Within r²SCAN+SOC, p-type transport in α-potassium yttrium tungstate (remark: The holes are so heavy that they may hop rather than move in bands, which the calculation assumes) is found to have an absolute Seebeck coefficient S(T = 600 K) at doping level N = 1e+18 cm⁻³ of 804 μV K⁻¹, an absolute Seebeck coefficient S(T = 600 K) at doping level N = 1e+19 cm⁻³ of 606 μV K⁻¹, an absolute Seebeck coefficient S(T = 600 K) at doping level N = 1e+20 cm⁻³ of 407 μV K⁻¹ and an absolute Seebeck coefficient S(T = 600 K) at doping level N = 1e+21 cm⁻³ of 210 μV K⁻¹. Within r²SCAN, triclinic CuMoO₄ (copper molybdate) (space group #2) is found to have an αa (300 K) of 37.0 10⁻⁶/K, a coefficient of linear thermal expansion (CLTE) parallel to b at 300 K of -3.2 10⁻⁶/K and a coefficient of thermal expansion (CTE) in the c direction at 300 K of 7.0 10⁻⁶/K.